DFT results

* tetragonal EuPdAgAs2 (space group P4/nmm): WC net spin moment 1.36 Bohr magnetons per atom